Computed values

compound  case  theory  remark  result
the (211) twin boundary in C11b MoSi2  -  DFT-r2SCAN  not checked against measurements  interfacial work of separation 3.24 J/m²
Σ9 (221) twin boundary in B20 CoSi  -  DFT-PBEsol  not checked against measurements  interfacial work of separation 4.30 J/m²
Σ59 (3 3 10)[1-10] symmetric tilt grain boundary in bcc Mo  -  DFT-r2SCAN  not checked against measurements  interfacial work of separation 4.46 J/m²
Σ17 STGB with boundary plane (223) and tilt axis [11̄0] in cubic rock-salt TiN  -  RPBE  not checked against measurements  interfacial work of separation 2.88 J/m²
Σ97 (940)[001] symmetric tilt grain boundary in fcc Cu  -  DFT-r2SCAN  not checked against measurements  interfacial work of separation 2.79 J/m²
BCC W asymmetric tilt GB (Σ3, GB planes (111̄)/(1̄1̄5), tilt axis [11̄0])  -  DFT-r2SCAN  not checked against measurements  interfacial work of separation 6.51 J/m²
the (100) twin boundary in monoclinic ZrO2  -  DFT-HSE06  not checked against measurements  interfacial work of separation 3.19 J/m²
(2̄21) twin boundary in monoclinic HfO₂  -  DFT-PBEsol  not checked against measurements; may depend on the cell's size  interfacial work of separation 1.44 J/m²
the (10-12)[1-210] symmetric tilt grain boundary in AlB2-type TiB2  -  RPBE  not checked against measurements  interfacial work of separation 3.63 J/m²
hcp Ru (404̄1)[12̄10] symmetric tilt grain boundary  -  RPBE  not checked against measurements  interfacial work of separation 4.07 J/m²
(201)[010] symmetric tilt grain boundary in WSi₂ with the C11b structure  -  DFT-r2SCAN  not checked against measurements; a lower structure may exist  interfacial work of separation 3.55 J/m²
CsCl-type RhAl(110) / F (8 atoms/nm²) / CsCl-type RhAl(110) stack  listed from the bottom up, close-packed rows parallel  DFT-r2SCAN  this method missed its lab check; an idealized interface; the parted faces rebuild; a lower structure may exist  separation energy per unit area at the weakest plane 1.60 J/m²
Σ5 (430)/(100)[001] asymmetric tilt grain boundary in diamond-cubic C  -  DFT-r2SCAN  not checked against measurements  interfacial work of separation 8.13 J/m²
Σ13 (510)[001] symmetric tilt grain boundary in fluorite CoSi2  -  RPBE  not checked against measurements; may include another fault beside the boundary; a lower structure may exist; may depend on the cell's size  interfacial work of separation 2.76 J/m²
asymmetric Σ9 [11̄0] tilt boundary in face-centred cubic aluminum with boundary plane (111) in one grain and (1̄1̄5) in the other  -  DFT-r2SCAN  not checked against measurements  interfacial work of separation 1.52 J/m²
Σ13 [001] STGB with a (510) boundary plane in FCC Rh  -  RPBE  not checked against measurements  interfacial work of separation 3.08 J/m²
(323) twin boundary in θ-CuAl2  -  DFT-r2SCAN  not checked against measurements  interfacial work of separation 2.20 J/m²
Σ25 (430)[001] symmetric tilt grain boundary in CsCl-type RuAl  -  RPBE  not checked against measurements; may depend on the cell's size  interfacial work of separation 3.10 J/m²
MnP-type NiSi(010) / O (7 atoms/nm²) / MnP-type NiSi(010) stack  listed from the bottom up, close-packed rows parallel  RPBE  the same calculation in r2SCAN missed its lab check; an idealized interface  separation energy per unit area at the weakest plane 1.32 J/m²
Σ67 (337)[1-10] symmetric tilt grain boundary in rock-salt TiC  -  DFT-PBEsol  not checked against measurements  interfacial work of separation 4.71 J/m²
Σ11 (441)/(-2-25)[1-10] asymmetric tilt grain boundary in bcc Ta  -  DFT-PBEsol  not checked against measurements; may depend on the cell's size  interfacial work of separation 4.27 J/m²
the Σ3 (771)/(113)[1-10] asymmetric tilt grain boundary in fcc Ir  -  DFT-PBEsol  not checked against measurements  interfacial work of separation 5.52 J/m²
Cl-decorated interface (6.7 Cl/nm²) between two C40 TaSi₂(0001) crystals  listed from the bottom up, close-packed rows parallel  RPBE  the same calculation in r2SCAN missed its lab check; an idealized interface; the parted faces rebuild  separation energy per unit area at the weakest plane 0.21 J/m²
the Σ15 (5-12)[11-2] symmetric tilt grain boundary in diamond-cubic Ge  -  DFT-r2SCAN  not checked against measurements; may depend on the cell's size  interfacial work of separation 1.60 J/m²